Computed values

r2SCAN+rVV10 gives SnAs2 in Pbam a shear modulus of 14 GPa and a Young's modulus of 35 GPa.
r2SCAN meta-GGA predicts that Mo₂Ta in I4/mmm has a shear modulus of 116 GPa and a Young's modulus of 301 GPa.
r2SCAN+U predicts that V₂Nb₂ZrO₆ in Cmcm has a shear modulus of 127 GPa and a Young's modulus of 312 GPa.
r2SCAN meta-GGA gives BAsO3 in Cc a shear modulus of 14 GPa and a Young's modulus of 34 GPa.
r2SCAN+rVV10 predicts that Cs2PdP2 in Cmcm has a shear modulus of 12 GPa and a Young's modulus of 30 GPa.
r2SCAN meta-GGA predicts that ScNbB4 in P6/mmm has a shear modulus of 244 GPa and a Young's modulus of 549 GPa.
r2SCAN meta-GGA predicts that calcium monoaluminate in I-4 has a shear modulus of 33 GPa and a Young's modulus of 86 GPa.
r2SCAN meta-GGA gives In₉Ni₂K in P6/mmm a shear modulus of 25 GPa and a Young's modulus of 64 GPa.